{"compound": "AlVMoO₇", "space_group": "Pnma, no. 62", "method": "r2SCAN", "formation energy from the elements [eV per atom]": -2.54}
{"compound": "CaMoO₄", "space_group": "C2/m, no. 12", "method": "r2SCAN", "formation energy from the elements [eV per atom]": -2.69, "measured": "CaMoO4 (tetragonal, I41/a): formation enthalpy = -1546 kJ/mol (298 K)"}
{"compound": "spinel HgAl₂S₄", "method": "r2SCAN", "formation energy from the elements [eV per atom]": -0.97}
{"compound": "RhSbP", "space_group": "P2₁/c, no. 14", "method": "r2SCAN", "formation energy from the elements [eV per atom]": -0.63}
{"compound": "SrCeN2", "space_group": "R-3m", "method": "r2SCAN", "formation energy from the elements [eV per atom]": -1.40}
{"compound": "NbP", "space_group": "I4₁md, no. 109", "method": "r2SCAN", "formation energy from the elements [eV per atom]": -1.11}
{"compound": "HgIn₄As₄Se", "space_group": "R3m, no. 160", "method": "r²SCAN+rVV10", "formation energy from the elements [eV per atom]": -0.34}
{"compound": "MgGaAlO₄", "space_group": "P4₁22, no. 91", "method": "r2SCAN", "formation energy from the elements [eV per atom]": -2.84}
{"compound": "Na₂MgAlF₇ weberite", "method": "r2SCAN", "formation energy from the elements [eV per atom]": -3.58}
{"compound": "monoclinic Ba₂BiSbO₆", "method": "r2SCAN", "formation energy from the elements [eV per atom]": -2.24}
{"compound": "Al2VCl8", "space_group": "C2/c", "method": "r²SCAN+U+rVV10", "formation energy from the elements [eV per atom]": -1.71}
{"compound": "NaBiF₆", "space_group": "R-3, no. 148", "method": "r2SCAN", "formation energy from the elements [eV per atom]": -2.34}
{"compound": "Zn₃WN₄", "space_group": "I-42m, no. 121", "method": "r2SCAN", "formation energy from the elements [eV per atom]": -0.41}
{"compound": "Cu2Mg11O13", "space_group": "C2/m", "method": "r2SCAN", "formation energy from the elements [eV per atom]": -2.60}
{"compound": "Th₂N₂Te", "space_group": "I4/mmm, no. 139", "method": "r2SCAN", "formation energy from the elements [eV per atom]": -2.08}
{"compound": "Ag2S2O7", "space_group": "P-1", "method": "r2SCAN", "formation energy from the elements [eV per atom]": -1.08}